Computed values

PBEsol predicts that the band of the umbrella of SiH3 bonded to Si (one mode per cell) at the reacting site before the step SiH3* → SiH* + H2(g) (at two bonded surface atoms (Si-SiH3 and Si-H)) on otherwise H-terminated Si(110) (1.3 nm² supercell) has a harmonic frequency of 810 cm^-1.
PBEsol gives the band of the O-H stretch of OH bonded to Si (2 modes per cell) at the reacting site before the step O-H* + HfCp(NMe2)3 → O-Hf(C5H5)(NMe2)2* + HNMe2 on (101)-oriented alpha-cristobalite SiO2 with 4.9 Q3 Si-OH surface sites per nm² (1.6 nm² supercell) (remark: such values missed their lab check in r2SCAN+rVV10) an intensity-weighted mean harmonic frequency of 3589 cm^-1.
r2SCAN+rVV10 gives a gain peak (mostly the C-C stretch of CH bonded to two C) in the infrared difference spectrum (after less before, reacting groups only, field normal to the surface, 20 cm-1 line width) of the step OH* + aniline → NHPh* + H2O on hydroxylated monoclinic HfO2(-111), with 2.3 terminal OH and 2.3 bridging OH per nm² (1.3 nm² cell) (remark: such values missed their lab check in r2SCAN+rVV10; the product may have lower forms) a harmonic frequency of 1624 cm^-1.
r2SCAN predicts that a complex of a carbon-on-silicon substitution and a hafnium-on-silicon substitution (C(Si)–Hf(Si)) in beta-Si3N4 (charge -2, C1 symmetry, local vibrational mode: the 2nd highest of 2, mainly a stretch of N-C) has a harmonic vibrational frequency of 1249 cm^-1, a harmonic LVM frequency (defect carbon as ¹³C instead of ¹²C) of 1225 cm^-1 and a harmonic LVM frequency for ¹⁵N instead of ¹⁴N at one nitrogen located 1.38 Å from the defect carbon of 1233 cm^-1.
r2SCAN predicts that B on Si's site next to C on Si's site in 4H-SiC (space group P63mc) (4H polytype, charge +1, C1 symmetry, local vibrational mode: the 3rd highest of 5 found about its light atoms, mostly of atoms other than the defect's C and B, in a phonon gap) (remark: its lab check passed, but had no case like this; the structure may be metastable in r2SCAN; the structure changed as it relaxed; further local modes may be missing) has a harmonic vibrational frequency of 683 cm^-1 and a harmonic vibrational frequency with carbon-13 substituted for carbon-12 at a neighboring site 1.85 Å from the defect's carbon atom of 669 cm^-1.